Calculated properties

Within r²SCAN with the RPA's correction, cubic AlPt$_3$ is found to have a RPA-corrected average energy of a set of vacancies of 1.66 eV.

Pd13Ge2 in P-1 was studied in r²SCAN, where its shear modulus equals 33 GPa and its Young's modulus E equals 94 GPa.

Pt$_3$Sc$_4$Li in I4/mmm was studied in r²SCAN, where its calculated E$_g$ equals 0.0 eV.

Within RPBE, a (0 0 1)-oriented surface of Cu$_3$CoZr$_4$ in P4/mmm (slab: large) is found to have a H adsorption energy (RPBE) of -0.60 eV, a Cl adsorption energy (RPBE) of -2.51 eV and a ΔE_H* − ΔE_Cl* (RPBE) of 1.91 eV.

Ni$_5$Th$_2$B$_4$ in C2/m was studied in r²SCAN, where its E$_{form}$ equals -0.5 eV atom⁻¹.

InKBr$_3$ in P$\bar{3}$ was studied in r²SCAN+rVV10, where its calculated E$_g$ equals 2.8 eV.

Within r²SCAN, Al31TaO48 in R3 (remark: the magnetic order is undecided) is found to have a largest local moment of 0.78 μB, a J$_s$ of 0.03 T and a FM stabilisation energy against the most favourable competing order of 0.0 meV per magnetic atom.

A (11$\bar{2}$0)-oriented surface of In$_2$AuNi in P$\bar{3}$m1 (ISPIN = 1) was studied in r²SCAN, where its surface formation energy equals 1.0 J/m².

Interstitial Se (Se$_\text{i}$) in Al$_2$Ti$_5$C$_3$ MAX phase was studied in r²SCAN, where its ΔM$_{tot}$ of the cell on adding one Se atom equals 0.00 μB.

AlYCaO$_4$ in I4mm was studied in r²SCAN+rVV10, where its mean atomic volume equals 11 Å^3/atom.

Within r²SCANh, PbSi26C27 in F-43m is found to have a net magnetic moment μ of 0.0 μB/atom.

Within RPBE, the (0001) surface of Li2CuP in P63/mmc is found to have a RPBE molecular adsorption energy of N$_2$ of -0.17 eV.

A (11$\bar{2}$0)-oriented surface of Al$_3$IrZr$_2$ in R$\bar{3}$m was studied in r²SCAN, where its surface formation energy equals 2.0 J/m².

Ir$_7$YSr$_{24}$O$_{48}$ in P$\bar{1}$ was studied in r²SCAN, where its ρ$_{calc}$ equals 6.23 g/cm³, its energy relative to the most stable decomposition products equals 32 meV/atom, its energy of cohesion equals 5.25 eV atom⁻¹ and its DOS at E$_F$ equals 0.17 per eV per atom.

Lu$_4$Ra$_3$O$_9$ in R$\bar{3}$ was studied in r²SCAN+rVV10, where its E$_{form}$ equals -3.5 eV atom⁻¹.

Zn15SnSi16As16P16 in C2 (no spin) was studied in r²SCANh, where its mean atomic volume equals 20 Å^3/atom.

Al$_4$Y$_3$ in Immm was studied in PBEsol (remark: the magnetic order is undecided), where its largest local moment equals 0.12 μB, its J$_s$ equals 0.05 T, its magnitude of the spin polarization at the Fermi level equals 22 % and its FM stabilisation energy against the most favourable competing order equals 2 meV per magnetic atom.

Within r²SCAN+rVV10, La2YO3 in P-3m1 is found to have an E$_{form}$ of -3.2 eV atom⁻¹.

The (103) surface of InSnBi in Pnma was studied in r²SCAN+rVV10, where its surface formation energy equals 0.5 J/m².

Cr5Ga in Cmmm was studied in r²SCAN, where its ρ$_{calc}$ equals 6.84 g/cm³, its energy relative to the most stable decomposition products equals 18 meV/atom, its energy of cohesion equals 3.41 eV atom⁻¹ and its DOS at E$_F$ equals 0.04 per eV per atom.

AgBa$_6$Na$_{23}$ in Fm$\bar{3}$m was studied in r²SCAN, where its shear modulus equals 5 GPa and its Young's modulus E equals 13 GPa.

Within PBEsol, the (102) surface of YB2C2 in P4/mbm is found to have a surface formation energy of 2.0 J/m².

Within G₀W₀@r²SCAN (with r²SCAN's spin-orbit coupling added), SnZrO$_4$ in P2/c is found to have a calculated E$_g$^dir (G0W0+SOC) of 5.85 eV and a calculated difference between the direct and fundamental band gaps (G0W0+SOC) of 0.11 eV.

Within r²SCAN+rVV10, Sc6GaS4 in Cmcm is found to have a mean atomic volume of 19 Å^3/atom.

Within r²SCAN+rVV10, CuY$_2$Si in Amm2 is found to have a ρ$_{calc}$ of 5.09 g/cm³, an energy relative to the most stable decomposition products of 16 meV/atom, an energy of cohesion of 5.01 eV atom⁻¹ and a DOS at E$_F$ of 0.69 per eV per atom.

Within r²SCAN+rVV10, GaCd$_2$CuTe$_4$ in I$\bar{4}$2m is found to have a m*$_{DOS}$,e of 0.09 m_e, a valence-band DOS effective mass of 1.65 m_e, a closest approach in energy of the next band to the lowest conduction band in the vicinity of the CBM of 1.38 eV, a lightest principal electron mass of 0.09 m_e, a m*$_e$ along the heaviest axis of 0.10 m_e and an abs(E$_c$↑ − E$_c$↓) of 0.00 eV.

Within an optimally tuned hybrid (PBE-based, with a spin-orbit correction), Ca2BiScO6 in P21/c is found to have an excess of the minimum direct energy gap over E$_g$ as predicted by the optimally tuned hybrid of 0.18 eV.

Within r²SCAN+rVV10, Pb$_3$As$_2$Te$_2$S$_4$ in R$\bar{3}$m is found to have a net magnetic moment μ of 0.0 μB/atom.

Cs4TlBr6 in P4/mnc was studied in r²SCAN+rVV10, where its m*$_{DOS}$,e equals 1.35 m_e, its valence-band DOS effective mass equals 3.48 m_e, its closest approach in energy of the next band to the lowest conduction band in the vicinity of the CBM equals 0.00 eV, its lightest principal electron mass equals 0.23 m_e, its m*$_e$ along the heaviest axis equals 4.49 m_e and its abs(E$_c$↑ − E$_c$↓) equals 0.00 eV.

ScCs$_3$F$_6$ in P4/mnc was studied in r²SCAN, where its calculated direct gap E$_g$^dir equals 7.31 eV.

Within r²SCAN+rVV10, V$_2$Li$_6$O$_7$ in C2/c is found to have a mean atomic volume of 9 Å^3/atom.

VScSi in P4/nmm was studied in r²SCAN+rVV10, where its mean atomic volume equals 16 Å^3/atom.